Simulation summary

With r2SCAN meta-GGA, we obtain for oxygen trapped by the titanium vacancy in RuTi (Pm-3m) (remark: not checked against measurements) a log₁₀ c_v for 50% O trapping at 100 °C (c_v in vacancies per host atom) of -17.7, a log₁₀ c_v for 50% O trapping at 400 °C (c_v in vacancies per host atom) of -10.2 and a log₁₀ c_v for 50% O trapping at 800 °C (c_v in vacancies per host atom) of -6.8.